DFT results

Formula  System  Theory  Remark  O K-edge onset energy (σ = 0.25 Mb) [eV]  Center of gravity of the O K-edge absorption from 528 to 548 eV [eV]  E_peak (O K-edge XAS, peak 1 of 2) [eV]  hν at the 2nd of 2 O K-edge absorption maxima [eV]
low-density amorphous InGaZnO4 (5.53 g/cm³)  O atom (neighbours Zn at 1.88 Å (which has 3 O), Ga at 1.89 Å (4 O), Zn at 2.07 Å (4 O), Zn at 2.09 Å (4 O); 2.21 Å from the defect) at an O vacancy (charge +2; the missing O was bonded to 2 Ga and 3 Zn; nearest metals Zn at 2.1 Å, Ga at 2.2 Å, Zn at 2.4 Å, Zn at 2.4 Å and Ga at 2.8 Å), 1 eV line broadening, absolute energy scale set by the measured peak of ZnO  LAK with a full core hole on r²SCAN geometries  such values missed their lab check; a learned potential made the glass; includes a lasting rearrangement of the glass  532.66  538.54  534.8  541.8